OsP4 (C2221) was studied in DFT-HSE06, where its theoretical Eg equals 1.39 eV. As measured, OsP4 (r, CdP4 type, P21/c) has a band gap of 0.4 eV (powder, 300 to 500 K, thermal gap, twice the resistivity activation energy, resistivity vs temperature). A (20-21)-oriented surface of thorium disilicide (ThSi2) (P6/mmm, No. 191) was studied in DFT-r2SCAN, where its specific surface energy equals 1.03 J/m^2. Within DFT-r2SCAN, NaNbO(P2O7) (P21/c, No. 14) is found to have a static dielectric constant κ of 7.3. Within DFT-r2SCAN, CuCd3InS5 (P1, No. 1) is found to have a ΔEf of -0.74 eV atom⁻¹.